Simulation summary

Q: What does PET-OMAD-S (machine-learned potential) give for W3Cu2Al4 (C2/m, #12)?
A: The lowest Γ-point phonon frequency excluding acoustic modes (imaginary reported as negative) is 70.27 cm⁻¹.